We ran DFT (PBEsol) on Cu<sub>8</sub>FeCo (space group Cmmm) and found that its calculated bandgap energy is 0.0 eV.
We ran evGW0@PBEsol on ZrMoWO<sub>8</sub> (space group Cm) and found that its calculated bandgap energy is 5.0 eV.
We ran MS-B86bl on dicobalt boride (Co<sub>2</sub>B) (space group I4/mcm) and found that its calculated bandgap energy is 0.0 eV. In experiments on Co2B (I4/mcm), the band gap is 0 eV (a metal, no gap).
When Bi<sub>3</sub>SbTe<sub>6</sub> (space group R3m) is calculated with DFT (LDA), the calculated bandgap energy is 0.3 eV.
We ran PBE0-1/3 on CuGeF6 (space group P-1) and found that its calculated bandgap energy is 7.2 eV.
When Pb<sub>6</sub>S<sub>3</sub>SeTe<sub>2</sub> (space group Cm) is calculated with DFT (r2SCAN), the calculated bandgap energy is 0.8 eV.
We ran HSEsol+SOC on CaAg<sub>6</sub>Ge<sub>2</sub> (space group P4/mmm) (fixed CaAg<sub>6</sub>Sn<sub>2</sub> cell) and found that its calculated bandgap energy is 0.0 eV.
We ran HSEsol on MgLuNi4 (space group F-43m) and found that its calculated bandgap energy is 0.0 eV.
We ran OFR2 on C2Si3 (space group Imma) (at 1.5 GPa) and found that its calculated bandgap energy is 0.0 eV.
We ran HISS on RbKMoCl<sub>4</sub>Br<sub>2</sub> (space group C2) (-1.2% uniaxial deformation along [001]) and found that its calculated bandgap energy is 2.1 eV.
We ran HISS on Pt<sub>5</sub>Cu (space group P-6m2) and found that its calculated bandgap energy is 0.0 eV.
When Ge<sub>4</sub>SPoTe<sub>2</sub> (space group Fmm2) ((001) biaxial strain, ε = +2.4%) is calculated with hybrid DFT (HSE06), the calculated bandgap energy is 0.5 eV.
We ran r²SCAN+D3(BJ) on InAlTeSe<sub>2</sub> (space group Cm) (fixed InAlTeS<sub>2</sub> cell) and found that its calculated bandgap energy is 0.9 eV.
When carbon dioxide (CO<sub>2</sub>) (space group Pbcn) is calculated with HSE06+D3, the calculated bandgap energy is 8.3 eV.
When NbCrMo<sub>6</sub> (space group P4/mmm) is calculated with DFT (r2SCAN), the calculated bandgap energy is 0.0 eV.
When In<sub>3</sub>AlSbP<sub>2</sub>As (space group Ima2) ((001) biaxial strain, ε = -2%) is calculated with hybrid DFT (HSE06), the calculated bandgap energy is 0.7 eV.
When Ga4Si2TeSe (space group I-4) is calculated with DFT (LDA), the calculated bandgap energy is 0.5 eV.
When Ag<sub>2</sub>YGaGeO<sub>6</sub> (space group C2) (external pressure of 1.5 GPa) is calculated with hybrid DFT (HSE06), the calculated bandgap energy is 2.7 eV.
When HgCdSeTe (space group P3m1) (+1.2% uniaxial deformation along [1-100]) is calculated with hybrid DFT (HSE06), the calculated bandgap energy is 0.2 eV.
We ran HSE12 on AgCNSe (space group Pnnm) (+2.4% biaxial strain in the (010) plane, other dimensions held) and found that its calculated bandgap energy is 3.4 eV.
When Al<sub>2</sub>B<sub>2</sub>N<sub>3</sub>As (space group P3m1) (fixed Ga<sub>2</sub>B<sub>2</sub>N<sub>3</sub>As cell) is calculated with rev-vdW-DF2, the calculated bandgap energy is 0.0 eV.
We ran hybrid DFT (HSE06) on LuAsSb (space group P4/nmm) and found that its calculated bandgap energy is 0.0 eV.
When InSc<sub>2</sub>Al<sub>4</sub>N<sub>7</sub> (space group R3m) ((0001) biaxial strain, ε = +2%) is calculated with evGW0@r²SCAN, the calculated bandgap energy is 2.8 eV.
We ran HSE03+SOC on BaLuP<sub>2</sub>O<sub>8</sub> (space group P-3m1) ((0001) biaxial strain, ε = +2%) and found that its calculated bandgap energy is 0.0 eV.